First-principles data

ScZnGaGe (#47) by DFT-PBEsol → lowest ω_opt(Γ) (< 0 if imaginary) 108.4 cm^-1
Rb2Mg2SbBi (#99) by PET-OMat-S (machine-learned potential) → lowest ω_opt(Γ) (< 0 if imaginary) 55.18 cm^-1, average κ_L at 300 K 1.751 W/(m·K), κ_ph(300 K) perpendicular to the c axis 2.308 W/(m·K), c-axis lattice thermal conductivity at 300 K 0.638 W/(m·K), directionally averaged lattice thermal conductivity at 300 K without isotope scattering 1.781 W/(m·K)